Formula & System & Method & Remark & Result \\
\hline
amorphous Ga2O3 & H atom (neighbours Ga at 1.57 Å (which has 4 O); nearest O at 2.38 and 2.43 Å) at an O vacancy with one H 2.1 Å away (charge -1; as H on metal; the missing O was bonded to 3 Ga; the metals nearest to the vacant site are Ga at 1.4 Å, Ga at 1.6 Å, Ga at 2.2 Å, Ga at 3.2 Å and Ga at 3.6 Å) & HSE06 on r2SCAN geometries & such values missed their lab check, which had only other elements; a learned potential made the glass; metals trap two of the electrons & ²H quadrupole coupling constant C_Q 0.080 MHz; η (EFG) 0.04 \\
unsupported (10-10) film of hexagonal (P-3m1) La$_2$O$_3$, 5 cation layers thick & indexed on a 3.9 × 3.9 × 6.1 Å cell, bare & one-shot HSE06 on r2SCAN+rVV10 orbitals and geometries & not checked against measurements; the k-mesh can miss a band edge & ionisation energy on the higher-vacuum-level side 5.67 eV; surface ionization potential on the side where the vacuum level lies lower 5.64 eV; E$_{EA}$ on the high-vacuum-level side of the film 1.41 eV; lower-vacuum-level-side electron affinity 1.38 eV; theoretical band gap E$_g$ (counting any surface states) 4.26 eV \\